When Ge3SiC2 [Cm, monoclinic] (at 7.5 GPa) is calculated with r2SCAN, the longest Si–neighbour distance in the first coordination sphere is 1.888 angstrom and the relative volume change is -5.116 %.

We ran optB88-vdW on MnFe8Co3Pd4 [P4mm] and found that its magnetization M is 1.70 μB/atom.